Simulation summary

| compound | space group | case | method | remark | a_iso(⁹¹Zr) [MHz] |
|---|---|---|---|---|---|
| HfZrO4 | Pc | Cr on Hf's site, polar orthorhombic phase, Hf and Zr in alternate (001) planes, charge -1, spin 3/2, about C1 symmetry, nucleus: Zr with 7 O at 2.04 to 2.27 Å, 3.36 Å from the atom with the most spin | HSE06 | hardly checked against measurements for such a metal; the isotropic part is numerically unsure by about 3 MHz; the isotropic part lacks core polarization | -2.43 |
| baddeleyite (zirconium(IV) oxide) | - | V_O–Mg_Zr center, charge +1, spin 1/2, on the O site with 3 Zr at a mean 2.09 Å, about C1 symmetry, nucleus: Zr with 7 O at 2.04 to 2.28 Å, 4.64 Å from the atom with the most spin | r²SCAN on HSE06 geometries | this charge is never the stable one; the isotropic part is numerically unsure by about 3 MHz; the isotropic part lacks core polarization; in a test radical the isotropic part was over 25% off the all-electron value | -3.16 |
| AlN (aluminium nitride) | - | V_N–Zr_Al center, charge +1, spin 1/2, about Cs symmetry, nucleus: Zr with 4 N at 2.04 to 2.79 Å, part of the defect and with the most spin | HSE06 | hardly checked against measurements for such a metal; much of the isotropic part may be the PAW potential's error; the isotropic part is numerically unsure by about 3 MHz; the orbital term is left out, and may be large; the isotropic part lacks core polarization | 27.6 |